Calculated properties

Task: estimate the HISS result for the (010) surface of monoclinic InGa2Al2Sb5 (Cm) (thickness t = 8.8 Å).
Answer: conduction band minimum below the vacuum level 3.8 eV

Q: What does PBEsol+U give for the (010) surface of double perovskite lanthanum zinc titanate (thickness t = 11.2 Å)?
A: The conduction band minimum below the vacuum level is 2.4 eV.

Q: What does vdW-DF-C09 give for the (010) surface of In2GaP2Sb (Imm2) (6.3 Å film)?
A: The conduction band minimum below the vacuum level is 4.3 eV.

Q: What does mBEEF give for the (010) surface of monoclinic scandium sesquiselenide (Sc2Se3) (P2_1/m) (thickness t = 5.7 Å)?
A: The conduction band minimum below the vacuum level is 4.3 eV.

Task: estimate the r²SCAN+D3(BJ)-ATM result for the (010) surface of BeZn2S3 (Imm2) (21.9 Å film).
Answer: conduction band minimum below the vacuum level 2.9 eV

Q: What does BEEF-vdW give for the (11-20) surface of rhombohedral SrNiH6 (R-3m) (thickness t = 9.3 Å)?
A: The conduction band minimum below the vacuum level is 3.8 eV.

Q: What does LDA give for the (100) surface of orthorhombic GaAl4PAs4 (Imm2) (thickness t = 8.0 Å)?
A: The conduction band minimum below the vacuum level is 4.4 eV.

Task: estimate the TASK result for the (11-20) surface of rhombohedral MgPb4S2Se3 (R3m) (thickness t = 4.2 Å) (remark: doubtful: the cells may differ in a second way, such as a distortion that only some of them made, so their differences needn't come from the stated change).
Answer: conduction band minimum below the vacuum level 2.0 eV